Au on Si's site with added H near the interface of SiO2 on Si(001), 3.6 Å into the Si from interface 1 by HSE (remark: one site in one model; one charge is only metastable; not checked against measurements) -> +1/0 trap level above the silicon valence band edge -0.10 eV, -1/-2 trap level above the silicon valence band edge 1.29 eV
a Si vacancy near the interface of HfO2/SiO2 on Si(001), 7.2 Å into the Si from interface 1, the upper (001) face of Si against SiO2, at a site bonded to 4 Si by HSE (remark: one site in one model; a nearby site is lower; a lower state of another sort isn't counted; the defect moves or rebonds away from this site; this method missed its lab check) -> 0/-1 trap level above the silicon valence band edge 0.52 eV, distance of the (0/-1) trap level below EC of Si 0.61 eV, 0/-1 CTL referenced to the VBM of amorphous SiO2 4.49 eV, separation between the amorphous SiO2 conduction-band edge and the 0/-1 trap level, EC − Et 2.98 eV, 0/-1 CTL referenced to the VBM of amorphous HfO2 3.74 eV, separation between the amorphous HfO2 conduction-band edge and the 0/-1 trap level, EC − Et 1.82 eV
(V_O + 2H) defect near the interface of Si4O5N2 with the Si(001) substrate, 4.7 Å deep in a-Si4O5N2, measured from interface 1 by r²SCAN (remark: one site in one model; one charge is only metastable; the passivant doesn't stay bonded at the defect; the same calculation in HSE06 missed its lab check) -> +2/+1 trap level above the silicon valence band edge -0.15 eV